Simulation summary

We ran r²SCAN on In4GaScAs6 in Pmm2, orthorhombic and found that its directionally averaged hole effective mass (harmonic mean) is 0.257 m_e.
We ran AK13 on Ga2AlB2As5 in Cm (+1% biaxial strain in the (010) plane) and found that its directionally averaged hole effective mass (harmonic mean) is 0.244 m_e.
We ran HLE17 on auric chloride (AuCl3) in P2_1/c, monoclinic (remark: doubtful) and found that its directionally averaged hole effective mass (harmonic mean) is 3.391 m_e.
When Ba2SnO2S2 in P2_1/m, monoclinic is calculated with PBEsol, the directionally averaged hole effective mass (harmonic mean) is 0.837 m_e.
We ran vdW-DF2 on MnPtO4 in C2/m, monoclinic (remark: doubtful) and found that its directionally averaged hole effective mass (harmonic mean) is 1.112 m_e.
When BiSF in P6_3mc, hexagonal (same cell size and shape as BiSeF) is calculated with LDA, the directionally averaged hole effective mass (harmonic mean) is 0.813 m_e.
Measurements on unstrained GaN (zincblende, wurtzite) find a hole mass of 0.6 m_e (300 K). We ran PBEsol on cubic gallium mononitride (uniaxial strain ε = -1.6% along [110]) and found that its directionally averaged hole effective mass (harmonic mean) is 0.375 m_e, its elastic strain energy is 2.599 meV per atom and its longitudinal stress in uniaxial tension (+) or compression (−) is -4.598 GPa.
When alpha-quartz GeO2 in P3121 (-3% uniaxial strain along [0001]) is calculated with r²SCAN (remark: doubtful), the directionally averaged hole effective mass (harmonic mean) is 3.791 m_e.